{"compound": "WSi₂N₄", "space_group": "P6₃/mmc, hexagonal", "method": "r2SCAN", "ΔHf [eV per atom]": -1.11}
{"compound": "MnRhGe", "space_group": "Ima2", "method": "PBE", "ΔHf [eV per atom]": -0.34}
{"compound": "NiTa4Te4", "space_group": "P4/m", "method": "r2SCAN+rVV10", "ΔHf [eV per atom]": -0.37}
{"compound": "NiSbO₄", "space_group": "I4₁md, tetragonal", "method": "r2SCAN+U", "ΔHf [eV per atom]": -1.35}